Simulation summary

transition-state theory on r²SCAN+rVV10 (no better than guessing on published processes) gives the initial uptake of bis(ethylcyclopentadienyl)ruthenium after the inhibitor C6H6 (100 Pa; a full layer wherever it stays) on Ru(0001) (bare) versus SiOCH, represented by methylated amorphous SiO2 with 2.8 Si–CH3 and 1.4 OH per nm² (partial pressure of the precursor: 10 Pa) (remark: this method missed its lab check on sticking probabilities; first steps on ideal surfaces, not a film's selectivity; one patch of a glass that a learned potential made; the slab may have a lower form; this approach missed its lab check on selectivity; uptake on Ru(0001) is rough; uptake on SiOCH may be too high) a log10 of the uptake rate ratio of Ru(0001) to SiOCH at 250 °C of 6.4.